DFT results

crystal & space group & case & theory & result \\
\hline
Zr & P63/mmc & interstitial F at the prismatic ⟨a⟩ edge dislocation, Burgers vector 1/3⟨11-20⟩, line along [0001], glide plane (1-100), one defect per 10.2 Å of line & PBEsol & d$_{NN}$(F) in the bulk 2.33 Å; net charge on the fluorine atom from Löwdin population analysis, in the bulk -0.34 e \\
Ta & Im-3m & interstitial F at the 1/2⟨111⟩ 71° mixed dislocation, Burgers vector 1/2⟨111⟩, line along ⟨111⟩, glide plane (110), one defect per 8.5 Å of line & PBEsol & shortest interatomic distance to F at the core 2.14 Å; net charge of F at the dislocation core from Löwdin population analysis -0.34 e; distance from the dislocation core center to the most stable site 2.0 Å; excess Voronoi volume of its most stable site in the clean dislocation core 6.5 % \\
GaSb & F$\bar{4}$3m & fluorine interstitial at the Sb-core 30-degree Shockley partial, Burgers vector 1/6⟨112⟩, line along ⟨110⟩, glide plane (111), core structure: glide set, with its core atoms paired along the line, one defect per 17.3 Å of line & r²SCAN & d$_{min}$(F–X) in bulk, X = any neighboring atom, charge state -1 2.02 Å; Löwdin partial charge of F in the bulk for the -1 charge state -0.56 e \\